First-principles data

crystal & symmetry & functional & volume per atom [Å^3/atom] \\
\hline
ScTaCo2Sb2 & I-42d & DFT (PBE) & 18.1 \\